r²SCAN+rVV10 gives a perovskite BaTiO<sub>3</sub>/BaSnO<sub>3</sub> (110) superlattice (3 and 1 cation planes in turn, stress-free, space group Pmm2) (remark: not checked against measurements) a Ti-site ECoN of 5.3, a greatest distance of any Ti atom from its ideal site of 0.18 Å, an average Sn bond length of 2.061 Å, a shortest Sn bond length of 2.045 Å, a Sn-site ECoN of 6 and a greatest distance of any Sn atom from its ideal site of 0.04 Å.
r²SCAN+rVV10 gives orthorhombic antipolar ZrO<sub>2</sub> (space group No. 61, Pbca) containing titanium on 12.5% of its cation sites (polar-phase (001) in-plane lattice, ε<sub>∥</sub> = 0%, this phase in its lowest-energy epitaxial orientation, single quasirandom Zr<sub>28</sub>Ti<sub>4</sub>O<sub>64</sub> supercell) an effective coordination of Ti atoms of 6.5, an average bond length of Ti of 2.044 Å, an effective coordination of Zr atoms of 6.8, an average bond length of Zr of 2.145 Å, an effective coordination of O atoms of 3.4 and an average bond length of O of 2.126 Å.